AM05 gives rhombohedral In5Ga2As3Bi4 (space group R3m) an E_form of -0.04 eV per atom.

GW (G0W0@r2SCAN) predicts that Cs4Zn4As3P (space group Imm2) has a calculated energy gap of 1.12 eV.